DFT results

When AlGaPt2Zr2 [P-6m2] is calculated with r2SCAN, the density of states within about 0.2 eV of the Fermi energy is 0.572 states/eV per atom.
When KRbCs4Sb2 [P-6m2] is calculated with HSE06, the atomic volume is 52.7 Å³ per atom.
When CuCs5As2 [R-3m] is calculated with MACE-MPA-0 (machine-learned potential), the enthalpy of formation is -0.27 eV/atom.
We ran r2SCAN on W4Ti [I4/m] and found that its bulk modulus B is 267 GPa.
When SnCu6 [R-3m] (biaxially strained by +2.25% in the (10-10) plane) is calculated with SevenNet-0 (machine-learned potential), the atomic volume is 13.5 Å³ per atom.
We ran HSE06 on Sn2Pb4SeTe5 [P3m1] and found that its calculated minimum direct band gap is 0.667 eV.
We ran GLLB-SC on Se2S [P21] (P = 4 GPa) and found that its harmonic average of the effective mass of holes over crystal directions is 0.790 m0.
We ran HSE06 on Ge2Te5 [C2/m] and found that its enthalpy of formation is 0.01 eV/atom.
We ran PBEsol on zinc-blende GaSb and found that its atomic volume is 28.5 Å³ per atom.
We ran TPSS on Al3PdCo2Zr3 [P-62m] (remark: doubtful: it includes the strain energy of another functional's geometry) and found that its enthalpy of formation is -0.63 eV/atom.
We ran PBEsol on BaVAsO6 [P312] and found that its harmonic average of the effective mass of holes over crystal directions is 1.956 m0.
When In3VO7 [R3m] (+2% biaxial strain in the (0001) plane) is calculated with r2SCAN, the atomic volume is 15.1 Å³ per atom.
When HgSrBaGe [F-43m] is calculated with HSE06, the calculated energy gap is 0.17 eV.
When Nb4Ta3Hf [P4/mmm] is calculated with r2SCAN, the atomic volume is 18.5 Å³ per atom.
We ran TASK on MoHf2Se4Te2 [P-6m2] (same cell size and shape as W2MoSe4Te2) and found that its density of states within about 0.2 eV of the Fermi energy is 0.232 states/eV per atom.
We ran PBEsol on Ag4Au3Sr2 [Fmmm] (remark: without LO-TO splitting) and found that its highest-frequency Γ mode without LO–TO splitting is 188 1/cm.